Calculated properties

ZnO in P6_3mc, No. 186, (0001) intrinsic stacking fault with ...ABABCBCB... stacking, with 2×10²⁰ free holes per cm³ by LDA on r2SCAN geometries (remark: not checked against measurements) -> planar fault energy 25.7 mJ/m²
InAs in P63mc, inclusion of four cubically stacked layers on (0001), both faces together by PBEsol on r2SCAN geometries (remark: not checked against measurements) -> planar fault energy -63.4 mJ/m²
I2 stacking fault on (0001) in a random wurtzite Zn0.833Mg0.167O alloy, without segregation by PBEsol on r2SCAN geometries (remark: the same calculation in r2SCAN missed its lab check) -> areal fault energy 71.3 mJ/m²
the intrinsic stacking fault on (111) in a random fcc Cu0.833Ni0.167 alloy, without segregation by r²SCAN (remark: this method missed its lab check) -> areal fault energy 72.0 mJ/m²
Y in P6_3/mmc, No. 194, coherent (10-12) twin boundary by RPBE on r2SCAN geometries (remark: not checked against measurements) -> planar fault energy 134 mJ/m²
AlN in F-43m, No. 216, coherent (111) twin boundary, a rotation twin by r2SCAN with an RPA correction (remark: not checked against measurements) -> planar fault energy -85.6 mJ/m²
GaP in P6_3mc, No. 186, (11-20) prismatic stacking fault, with a shift of 1/2[1-101] by LDA on r2SCAN geometries (remark: not checked against measurements) -> planar fault energy 539 mJ/m²
InP in P6_3mc, No. 186, extrinsic stacking fault (ESF) on (0001) by PBEsol on r2SCAN geometries (remark: not checked against measurements) -> planar fault energy -32.3 mJ/m²
Ag in Fm-3m, No. 225, ISF lying in the (111) plane, in a short supercell by r²SCAN (remark: this method missed its lab check on alloys) -> planar fault energy 15.8 mJ/m²
Pt in Fm-3m, intrinsic stacking fault on (111), under 3% tensile strain along the plane's normal, counting the work against that constant stress by LDA on r2SCAN geometries (remark: not checked against measurements) -> planar fault energy 264 mJ/m²
SiC in P6_3mc, No. 186, single-layer Shockley stacking fault, (4,2) in Zhdanov's notation, in the (0001) plane, 6H polytype, Zhdanov numbers counted towards the Si face, under 3% compressive strain along the plane's normal, counting the work against that constant stress by LDA on r2SCAN geometries (remark: not checked against measurements) -> planar fault energy 3.2 mJ/m²
InSb in F-43m, intrinsic stacking fault on (111), under 2% tensile biaxial strain in the plane by LDA on r2SCAN geometries (remark: not checked against measurements) -> planar fault energy 45.6 mJ/m²
ZnSe in F-43m, intrinsic stacking fault on (111), under 2% compressive biaxial strain in the plane by PBEsol on r2SCAN geometries (remark: not checked against measurements) -> planar fault energy 13.4 mJ/m²
Os in P6_3/mmc, No. 194, (0001) intrinsic stacking fault with ...ABABCBCB... stacking, under 2% tensile biaxial strain in the plane by LDA on r2SCAN geometries (remark: not checked against measurements) -> planar fault energy 467 mJ/m²
ZnTe in F-43m, No. 216, four-layer ABAB-stacked (hexagonal) inclusion on (111), both faces together by LDA on r2SCAN geometries (remark: not checked against measurements) -> planar fault energy 49.9 mJ/m²
BN in P6_3mc, No. 186, (0001) I2 intrinsic stacking fault by HSE06 on r2SCAN geometries -> planar fault energy -237 mJ/m²
Sc in P6_3/mmc, No. 194, four-layer cubic inclusion on (0001), both faces together by RPBE on r2SCAN geometries (remark: not checked against measurements) -> planar fault energy 343 mJ/m²
CdS in F-43m, No. 216, extrinsic stacking fault (ESF) on (111) by HSE06 on r2SCAN geometries (remark: not checked against measurements) -> planar fault energy -11.4 mJ/m²
Si in Fd-3m, No. 227, coherent (111) twin boundary, under 2% compressive biaxial strain in the plane by r²SCAN (remark: not checked against measurements) -> planar fault energy 5.4 mJ/m²
slip-type basal fault I2 on (0001) in a random hcp Ru0.75Re0.25 alloy, without segregation by r²SCAN (remark: this method missed its lab check) -> areal fault energy 642 mJ/m²
TiSi2 in P6_222, No. 180, stacking fault in the (0001) plane, with a shift of 1/6[2-1-10] by PBEsol on r2SCAN geometries (remark: the same calculation in r2SCAN missed its lab check) -> planar fault energy 535 mJ/m²
TiAl in P4/mmm, No. 123, coherent (111) twin boundary, under 2% compressive biaxial strain in the plane by RPBE on r2SCAN geometries (remark: not checked against measurements) -> planar fault energy 84.3 mJ/m²
GaAs in F-43m, No. 216, extrinsic stacking fault (ESF) on (111) by LDA on r2SCAN geometries (remark: not checked against measurements) -> planar fault energy 48.5 mJ/m²
Pd in Fm-3m, coherent twin boundary on (111), under 2% compressive biaxial strain in the plane by r²SCAN (remark: not checked against measurements) -> planar fault energy 65.3 mJ/m²
BeO in P6_3mc, No. 186, (0001) I2 intrinsic stacking fault, under 2% tensile biaxial strain in the plane by r²SCAN (remark: not checked against measurements) -> planar fault energy 101 mJ/m²
Zr in P6_3/mmc, No. 194, extrinsic stacking fault (ESF) on (0001) by PBEsol on r2SCAN geometries (remark: not checked against measurements) -> planar fault energy 261 mJ/m²
intrinsic stacking fault (ISF) on (111) in random fcc Cu0.25Au0.75, without segregation by r²SCAN (remark: this method missed its lab check) -> areal fault energy 39.2 mJ/m²
Cu in Fm-3m, No. 225, ISF lying in the (111) plane by RPBE on r2SCAN geometries -> planar fault energy 39.7 mJ/m²
(111)-plane intrinsic stacking fault in a random Al0.75In0.25As solid solution with the zinc blende structure, without segregation by PBEsol on r2SCAN geometries (remark: the same calculation in r2SCAN missed its lab check) -> areal fault energy 19.6 mJ/m²
CdTe in F-43m, No. 216, ISF lying in the (111) plane by LDA on r2SCAN geometries -> planar fault energy 14.4 mJ/m²
Ge in P6_3/mmc, No. 194, (11-20) prismatic stacking fault, with a shift of 1/2[1-101] by PBEsol on r2SCAN geometries (remark: not checked against measurements) -> planar fault energy 440 mJ/m²
Cu3Au in Pm-3m, No. 221, coherent (111) twin boundary, under 3% compressive strain along the plane's normal, counting the work against that constant stress by LDA on r2SCAN geometries (remark: not checked against measurements) -> planar fault energy 47.8 mJ/m²